First-principles data

ordered CdSe₀.₈₇₅Te₀.₁₂₅ (Pm, monoclinic), neutral Se-on-Cd antisite (SeCd) (site 5 of 6), 32 atoms per supercell, pure elements as reference | AM05 (remark: doubtful: it includes the strain energy of another functional's geometry) | defect formation energy: 2.54 eV
potassium perrhenate (C2/c, monoclinic) | r²SCAN | lattice constant a: 8.056 Å | lattice constant b: 12.52 Å | lattice constant c: 5.697 Å
Au1 Sb2 Sn3 (I4/mmm, tetragonal), neutral Sb vacancy (VSb), supercell of 30 atoms | PBEsol | density of states within about 0.4 eV of the Fermi level: 0.466 states/eV per atom
Lu1 O6 Sc1 Y2(001) (P2₁/c, monoclinic), 8.6 Å slab | HSE06 | computed band gap: 4.30 eV